formula  space group  case  method  remark  result
chromium adatom on tantalum (110)  -  -  r2SCAN+rVV10  this method missed its lab check on metal adatoms  E_ads (vs. isolated atom, negative = bound) -3.295 eV
baddeleyite-type HfO₂  -  C substitutional on O neighboring a Sc substitutional on Hf, charge 0, spin 1/2, on the O site with 3 Hf at a mean 2.08 Å, about C1 symmetry, nucleus: Sc with 6 O at 2.11 to 2.22 Å and 1 C at 2.29 Å, part of the defect, 2.29 Å from the atom with the most spin  r2SCAN on HSE06 geometries  -  net spin within the atom's Voronoi cell 0.010 electrons
rutile TiO2 with 2 Y for Ti and 1 Mo for Ti in 16 formula units  -  lowest arrangement found, stress-free, space group P1, the ideal rutile cell's axes a ≤ b, single domain at 0 K and fixed strain  LDA  the same calculation in r2SCAN+rVV10 missed its lab check; the rutile cell is partly reconstructed; the rutile cell can't hold a distortion that may lower it; seems to include a switch that may be irreversible; the cell is polar, so this may be a frozen ferroelectric's response; undoped rutile TiO2 comes out much too soft  large-signal ε_r (E ∥ c, ±1 MV/cm) 253; change in c-axis polarization on applying 1 MV/cm along c with the stiffer polarity 15.25 μC/cm2; dielectric energy density at 1 MV/cm along the stiffer of the ±c directions 6.97 J/cm³; P_ind (1 MV/cm, c axis, softer polarity) 29.41 μC/cm2; ESD at 1 MV/cm (along c, softer polarity) 11.21 J/cm³
Mo at the Σ3 (111)[1-10] symmetric tilt grain boundary (coherent twin) in fcc Rh  -  substituting for Rh, 5.33 solute atoms per nm²  r2SCAN + Landauer transport  this method missed its lab check on pure metals' clean boundaries; may not be converged  change in specific resistance relative to the clean grain boundary 0.238 fΩ m²; ASR (area-specific resistance) 0.311 fΩ m²; mean reflection coefficient for electrons 40.8 %; areal Landauer conductance 1.311 ×10¹⁵ S/m²
Ru(EtCp)2 adsorbed on fluorinated rutile SnO2(110), with 4.7 terminal F and 4.7 bridging F per nm²  -  0.78 intact molecules per nm²  RPBE-D3//r2SCAN+rVV10  not checked against measurements; the gap nearly closes, so it's sensitive to the cell and method; depends on the slab's thickness  adsorption energy, negative when adsorption is favourable -1.88 eV
amorphous In-Ga-O with In:Ga = 2:1  -  O atom (bonded to 3 In; 3.76 Å from the defect) at an O vacancy (charge +2; the missing O was bonded to 2 In and 1 Ga; nearest metals Ga at 2.0 Å, In at 2.3 Å, In at 2.6 Å, Ga at 2.9 Å and Ga at 3.7 Å)  HSE06 on r2SCAN geometries  such values missed their lab check; a learned potential made the glass  ¹⁷O NMR quadrupolar coupling parameter C_Q 6.52 MHz
aqueous oxidation of the Si-Si bond of SiF3-SiH2BH3⁻ (a cluster model of boron-doped silicon) by peracetic acid  -  reactants plus 3 explicit H2O, etchant conc. 1 M, multistep oxidative route  r2SCAN-D4/SMD//B3LYP-D4  this method missed its lab check; the change with temperature is unreliable  base-10 logarithm of the per-bond Eyring rate in s⁻¹ at 80 °C and an etchant concentration of 1 mol L⁻¹ 6.0
hydroxylated (0001) slab of wurtzite ZnO (bridging OH: 5.6 nm⁻²)  -  surface Zn atom (bonded to 4 O; 1.3 Å below the adsorbate-free surface's top heavy atom; one of 2 alike) beside intact adsorbed AlCl3, at a coverage of 0.92/nm²  r2SCAN+rVV10  the slab has an unscreened polarization field; partly dissociated, with a bond stretched by over 18%; at best metastable, as a reacted form is lower; a bond of the surface opens  shortest Zn–O bond length 1.96 Å; maximum Zn–O bond length 2.08 Å
diamond cubic Si  -  substitutional Te neighboring C at an interstitial site, N↑ − N↓ equivalent to 0 μB at q = +2 and 1 μB at q = +1  HSE06  the carrier changes its orbital on the way; such barriers missed their lab check, and real ones can be far lower  hole capture barrier E_b (classical, CCD, initial charge state q = +1) 0.24 eV
zinc-blende InP  F-43m  O on P's site next to P on In's site, charge +1, C3v symmetry, local vibrational mode: the highest of 7 found about its light atoms, 2-fold degenerate  PBEsol at r2SCAN's lattice  further local modes may be missing  harmonic vibrational frequency (64-site supercell, single k-point) 421 1/cm
alpha-cristobalite SiO₂(101) with mixed OSiMe3/OH termination (2.4 and 2.4 groups/nm², respectively)  -  band of the umbrella of CH3 bonded to Si (the lower in wavenumber of 2 such; one mode per cell) at the reacting site after the step O-H* + HfCl4 → O-HfCl3* + HCl, 1.6 nm² per periodic cell  rev-vdW-DF2  such values missed their lab check in r2SCAN+rVV10; one of several forms of this termination; the product may have lower forms  band position (harmonic approximation) 1196 1/cm
monoclinic ZrO₂  -  Sn substitutional on Zr, N↑ − N↓ equivalent to 1 μB at q = +1 and 0 μB at q = 0  HISS  the host also self-traps holes; from an extrapolated curve; such barriers missed their lab check, and real ones can be far lower  hole capture barrier E_b (classical, CCD, initial charge state q = 0) 0.06 eV; Marcus barrier height for hole trapping at the defect with charge 0 0.06 eV